Computed values

Within ωB97X-D3(BJ), the reaction Rh(hfac)(CO)2 + HCOOH → Rh(HCOO)(CO)2 + Hhfac in the gas phase (Hhfac: hexafluoroacetylacetone (enol), hfac: hexafluoroacetylacetonate) is found to have a ΔS_rxn at 298 K and 1 bar of 16.8 J/(mol K) and a change in zero-point energy on reaction of 0.9 kJ mol⁻¹.
Within RPBE, a 2-atom Mn cluster on bare tetragonal W2N(001), of the β-Mo2N type (lowest form found, including any reaction with the surface) (remark: the same calculation in r2SCAN+rVV10 missed its lab check; it reacts with the surface, and a lower structure may well be missing; its magnetic state differs between methods; the surface is metastable, as it has a lower form) is found to have a per-atom dissociation energy of the supported cluster into isolated adatoms of -0.07 eV and an Eb/n relative to isolated gas-phase atoms (positive = bound) of 3.34 eV.
A C atom (bonded to 3 H and N; C-N 1.47 Å; one of 4 alike) of intact adsorbed Sn(NMe2)4 on pristine (001) facet of C54-type TiSi2 (adsorbed at an areal density of 0.64/nm²) was studied in RPBE ΔSCF on r2SCAN+rVV10 geometries (remark: its lab check passed, but had no case like this; the thin slab distorts; the surface is metastable, as it has a lower form; partly dissociated, with a bond stretched by over 18%; at best metastable, as a reacted form is lower), where its C 1s core-level binding energy relative to EF (calibrated against one experimental peak) equals 285.40 eV.
Within G0W0@ωB97X-D3(BJ)//ωB97X-D3(BJ), gaseous CrH (name: chromium monohydride) (remark: not checked against measurements) is found to have a binding energy of occupied level 1 counted down from the HOMO, degenerate levels counted once of 7.5 eV, a binding energy of occupied level 2 counted down from the HOMO, degenerate levels counted once of 8.5 eV, a binding energy of occupied level 3 counted down from the HOMO, degenerate levels counted once of 9.4 eV and a binding energy of occupied level 4 counted down from the HOMO, degenerate levels counted once of 9.8 eV.
Within r2SCAN meta-GGA, an O atom (bonded to 2 In, 1 Ga and 1 Zn; to 1 In, 1 Ga and 1 Zn without the defect; 2.97 Å from the defect) at an O vacancy holding one H (charge -1; as H on metal; the missing O was bonded to 1 In, 1 Ga and 1 Zn; nearest metals Ga at 1.8 Å, Zn at 2.5 Å, In at 2.6 Å, Zn at 3.0 Å and In at 3.5 Å) in amorphous In-Ga-Zn oxide (In:Ga:Zn = 4:2:3) (remark: not checked against measurements; a learned potential made the glass; it may ionize in a larger cell; metals trap two of the electrons, and in HSE06 such forms are almost never as stable as charge +1; without the cell's charged background, about 0.2 eV higher per unit of positive charge; with the core hole its sign may differ) is found to have a ΔEB(O 1s, initial state) with respect to the pristine-film O average of 0.06 eV and a ΔEB(O 1s, initial state) with respect to the same site in the defect-free cell of 0.15 eV.
Within r2SCAN on HSE06 geometries, a N-on-As substitution paired with a H interstitial defect (N(As)–H(i)) in zinc-blende GaAs (charge 0, spin 1/2, about C3v symmetry, nucleus: Ga with 1 H at 2.19 Å and 3 As at 2.43 Å, with the most spin) is found to have a site spin magnetisation (Voronoi-cell integration) of 0.305 electrons.
Within r2SCAN+rVV10 + harmonic transition-state theory on rescaled rev-vdW-DF2 geometries and vibrations, H in-diffusion at Ru(10-15) (stepped surface) (adsorbed hydrogen at 9.9 atoms/nm² (10 per cell), the least strongly bound atom entering from its preferred surface site to the preferred site 0–2.15 Å deep, co-adsorbates left on the surface, classical over-barrier hopping without tunneling) (remark: not checked against measurements) is found to have a log₁₀(k/s⁻¹) at 200 °C of -0.1, a log₁₀(k/s⁻¹) at 300 °C of 2.2 and a log₁₀(k/s⁻¹) at 400 °C of 3.8.
Within RPBE//r2SCAN+rVV10, the reaction AlCH3(g) → AlCH3* (adsorption of a growth species) on AlN (000-1) surface, H-covered (H on three of every four top atoms, 1.00 nm² cell) (remark: not checked against measurements; includes a rearrangement of the surface) is found to have a ΔE_ads, negative for binding of -0.83 eV.